Calculated properties

Within DD-RSH-CAM, Mg on Si's site in GeSi3 (space group P-4m2) (an ordered alloy, on the 2g site with 2 Si + 2 Ge neighbours at a mean 2.38 Å) is found to have a distance from the Mg atom to its nearest neighbour, Si (charge -1) of 2.50 Å and a displacement of the Mg atom from the lattice site (charge -1) of 0.05 Å.